Simulation summary

formula, system, functional, remark, quadrupole coupling C_Q of ¹⁷O [MHz]
a-InGaZnO4 model prepared by cooling at 270 K/ps, "O atom (bonded to 1 In and 3 Zn at 2.05 to 2.11 Å), defect-free quenched configuration #7", r2SCAN with semicore states, such values missed their lab check; a learned potential made the glass, -3.89